At the RPBE level, PtCu3Al8 in C222 shows a density of states within about 0.4 eV of the Fermi energy of 0.365 states/eV per atom.

At the PBEsol level, a neutral germanium antisite on the zinc site (GeZn) in MgZnGe₂O₆ in R3 (40-atom host supercell, chemical potentials taken from the elemental phases) shows an energy of formation of 2.08 eV.

At the PET-OMat-S (machine-learned potential) level, a neutral hafnium antisite on the titanium site (HfTi) in Sr₂HfTiO₆ in I4/m (40-atom host supercell, chemical potentials taken from the elemental phases) shows an energy of formation of -1.15 eV.

According to LDA, Cu3Au-type MnNi₃ has a magnetic moment of 1.20 μB per atom. Experiment gives MnNi3 (Pm-3m) a saturation moment per atom of 1.1 μB (Cu3Au(L1_2) type, ordered, extrapolated to 0 K, highest reported value).

At the LDA level, a sheet of Ga2TeSe in P63mc (3 layers) (remark: doubtful) shows a me* of 0.30 m_e.

According to SevenNet-l3i5 (machine-learned potential), the (100) surface of rutile GeO2 in P42/mnm (11.1 Å film) has a surface energy γ of 0.79 J/m2.

At the optB88-vdW level, Bi substituting for Ti in HfTiO4 in P21212 (1 in 4) (remark: doubtful: it includes the strain energy of another functional's geometry) shows an energy of substitution of 7.53 eV.

According to r2SCAN+D3(BJ)-ATM, a sheet of HfZrSn2S8 in Pm (2 layers) has a cleavage energy Ecl of 0.25 J/m2.

At the vdW-DF-cx level, a two-dimensional crystal of vanadium(IV) selenide in P3̄m1 (4-layer-thick film) shows a density of states within about 0.2 eV of the Fermi energy of 0.683 states/eV per atom, a spin polarization near EF of -2.10 % and a largest single-site spin moment (m_max) of 0.434 μB.

At the PBEsol level, neutral hydrogen in an interstitial position (Hᵢ) in TaMoN₂ in P3m1 (32-atom host supercell, chemical potentials taken from the elemental phases) shows an energy of formation of 1.36 eV.

According to PBEsol+D3, a two-dimensional crystal of Mg₂H₂O₃ in P3̄m1 (layer number N = 1) has an electron affinity of 1.01 eV.

According to PBEsol, Ba₄Sr(100) in I4/m (16.2 Å slab) has a calculated bandgap of 0.00 eV.